When Mn2RuAl2Ga (space group I4mm) is calculated with PBEsol, the net magnetic moment is 0.7 μB/atom. When Co2Ni2GeSi (space group P4mm, tetragonal) is calculated with HSE06, the density of states within about 0.2 eV of the Fermi level is 0.311 states/eV per atom, the spin polarisation near the Fermi level is 23.04 % and the largest spin moment on one atom is 1.826 μB.